Simulation summary

Formula, System, Functional, Remark, Energy required for desorption of the etch product [eV]
fluorinated α-Al₂O₃(0001) with 15.3 F/nm², "reaction Al(OCH3)* + 2 F* → Al vacancy + AlF2(OCH3)(g) at a top Al atom (originally bonded to 3 O and 3 F), surface unit cell of 1.37 nm²", HSE06-D3(BJ)//r2SCAN+rVV10, not checked against measurements, 4.98
α-AlF₃(011̄2) at the pentacoordinated surface site, "reaction Al(N2H4)* + 3 F* → Al vacancy + AlF3(N2H4)(g) at a top Al atom (originally bonded to 5 F), surface unit cell of 1.92 nm²", RPBE//r2SCAN+rVV10, not checked against measurements, 3.36
(100) surface of HfF₄, "reaction Hf(NH3)* + 4 F* → Hf vacancy + HfF4(NH3)(g) at a top Hf atom (originally bonded to 6 F), surface unit cell of 1.52 nm²", rev-vdW-DF2//r2SCAN+rVV10, not checked against measurements, 3.22
amorphous AlOF, "reaction Al(Me2amd)2* + F* → Al vacancy + AlF(Me2amd)2(g) (Me2amd = N,N'-dimethylacetamidinate) at a top Al atom (originally bonded to 4 F and 2 O), rebuilt surface structure, A_cell = 1.39 nm²", RPBE//r2SCAN+rVV10, not checked against measurements; a state may be metastable; one site of one small amorphous model, 0.13